DFT (PBEsol) gives a sheet of MoS2 (+1.5% uniaxial strain along a shortest lattice vector) an electron effective mass m* of 0.43 m_0.

DFT (PBEsol) gives Al3GaO6 (R3, #146) (under biaxial strain of -1.5% in the (11-20) plane) an electron effective mass m* of 0.39 m_0.

DFT (PBE) gives Zn3MgO4 (Pm, #6) (sheared by +4.5% between the [100] and [001] axes) an electron effective mass m* of 0.21 m_0.

DFT (PBE) predicts that SnMg5O6 (C2/m, #12) has an electron effective mass m* of 0.87 m_0.

DFT (PBE) gives AuNa3I4 (R-3m, #166) an electron effective mass m* of 0.29 m_0.

DFT (PBE) predicts that MoAl2O6 (P4_2/mnm, #136) has an electron effective mass m* of 0.96 m_0.

rev-vdW-DF2 predicts that SnSc2Te4 (R-3m) has an electron effective mass m* of 1.00 m_0.

DFT-LDA gives CdZrO2Br2 (P4mm) (at 1 GPa) an electron effective mass m* of 0.36 m_0.

DFT (PBE) gives thallium lead iodide (Cmcm, #63) (sheared by +1.5% between the [001] and [100] axes) an electron effective mass m* of 0.37 m_0.

PW91 predicts that tetragonal lanthanum oxychloride has an electron effective mass m* of 0.92 m_0.

PBE+D3(BJ) gives W3MoS8 (P-6m2) (+1.5% biaxial strain in the (0001) plane) an electron effective mass m* of 0.64 m_0.

DFT (PBEsol) gives ferruccite (sodium tetrafluoroborate) an electron effective mass m* of 0.64 m_0.

GFN1-xTB (tight binding) predicts that B5P3As2 (R3m, #160) (under biaxial strain of +1% in the (0001) plane) has an electron effective mass m* of 0.45 m_0.

DFT (PBE) predicts that CaPbSn2O6 (Amm2) (at 8 GPa) has an electron effective mass m* of 0.53 m_0.

DFT-LDA gives zinc germanium nitride (R-3m, #166) an electron effective mass m* of 0.44 m_0.

DFT (PBEsol) predicts that Ga8PAs6Sb (Pmm2, #25) has an electron effective mass m* of 0.03 m_0.